Crystal, Symmetry, System, Method, Result
4H-SiC, -, "under biaxial strain of +3% in the (10-10) plane, other dimensions fixed", AM05, E_strained − E_unstrained 31.02 meV atom⁻¹; mean in-plane normal stress in the tension-positive convention 14.89 GPa
LaTe2, C2/m, "+1.5% uniaxial strain along [100], other dimensions held", MACE-MPA-0 (machine-learned potential), E_strained − E_unstrained 1.347 meV atom⁻¹; uniaxial tensile stress (negative in compression) 0.753 GPa
InVO4, Cmcm, +1.6% uniaxial strain along [100], r²SCAN, E_strained − E_unstrained 1.626 meV atom⁻¹; uniaxial tensile stress (negative in compression) 2.423 GPa
WZ InP, -, -1.6% [11-20] uniaxial strain, MACE-MPA-0 (machine-learned potential), E_strained − E_unstrained 1.609 meV atom⁻¹; uniaxial tensile stress (negative in compression) -1.215 GPa